Calculated properties

Li2YTe2F (space group Cmmm, no. 65) | GGA-PBEsol | enthalpy of formation -1.66 eV per atom
Fe2PtNi2 (space group R-3m, no. 166) | r2SCAN meta-GGA (remark: doubtful: it includes the strain energy of another functional's geometry) | enthalpy of formation -0.02 eV per atom
NiAs-type MgSe | WC | enthalpy of formation -1.27 eV per atom; vs expt.: MgSe (phase not stated): formation enthalpy = -272.9 kJ/mol
Sc7YN8 (space group Cmmm, no. 65) | PET-OMAD-S (machine-learned potential) | enthalpy of formation -2.05 eV per atom
ZrSi5C6 (space group P3m1) | PET-OMAD-S (machine-learned potential) | enthalpy of formation -0.13 eV per atom
Nb2Co3Ga (space group P6_3/mmc, no. 194) | GGA-PBE | enthalpy of formation -0.25 eV per atom
Ti7Ag3Al4 (space group P4mm, no. 99) | MACE-MPA-0 (machine-learned potential) | enthalpy of formation -0.21 eV per atom
ordered AlP0.8Sb0.2 (space group I-4, no. 82) | RPBE (remark: doubtful: it includes the strain energy of another functional's geometry) | enthalpy of formation -0.51 eV per atom
ordered W0.25Mo0.75S2 (space group Pmm2, no. 25) | rev-vdW-DF2 | enthalpy of formation -1.03 eV per atom
InAl2B3N6 (space group P-6m2, no. 187) | r²SCAN+D3(BJ) (remark: doubtful) | enthalpy of formation 0.22 eV per atom
HfZr3N4 (space group C2/m) | r2SCAN meta-GGA (remark: doubtful: it includes the strain energy of another functional's geometry) | enthalpy of formation -1.93 eV per atom
LuScGa6N8 (space group C2/m, no. 12) | GGA-PBEsol | enthalpy of formation -0.54 eV per atom
CsLaFeTaO6 (space group F-43m) | vdW-DF-C09 (remark: doubtful: it includes the strain energy of another functional's geometry) | enthalpy of formation -2.65 eV per atom
La2MnN2Cl2 (space group I4/mmm) | GGA-PBEsol | enthalpy of formation -1.65 eV per atom
AgAsSe2 (space group P4/mmm, no. 123) | GGA-PBE | enthalpy of formation -0.01 eV per atom; vs expt.: AgAsSe2 (phase not stated): formation enthalpy = -54.4 kJ/mol (298 K, EMF)
Hf4Zr2CN5 (space group Cm, no. 8) | r2SCAN meta-GGA | enthalpy of formation -1.89 eV per atom
MgHfBi2 (space group R-3m, no. 166) | GGA-PBE (remark: doubtful: it includes the strain energy of another functional's geometry) | enthalpy of formation -0.04 eV per atom
HfWN2 (space group P-3m1, no. 164) | GGA-PBE (remark: doubtful: it includes the strain energy of another functional's geometry) | enthalpy of formation -0.76 eV per atom
Nb2O5 (space group Pbam, no. 55) | PBE+D3(BJ) | enthalpy of formation -2.60 eV per atom; vs expt.: Nb2O5 (phase not stated): formation enthalpy = -1940 kJ/mol (298 K)
Zr3TiO8 (space group P4/mmm) | DFT-LDA | enthalpy of formation -3.61 eV per atom
HfWO5 (space group Pm, no. 6) | GGA-PBE (remark: doubtful: it includes the strain energy of another functional's geometry) | enthalpy of formation -2.62 eV per atom
In3GaPAs3 (space group R3m) | GGA-PBE | enthalpy of formation -0.23 eV per atom
CeLaSb2Te2 (space group P4mm, no. 99) | PBE+D3 (remark: doubtful: it includes the strain energy of another functional's geometry) | enthalpy of formation -1.23 eV per atom
SbScAl2O6 (space group R3) | revPBE (remark: doubtful: it includes the strain energy of another functional's geometry) | enthalpy of formation -2.42 eV per atom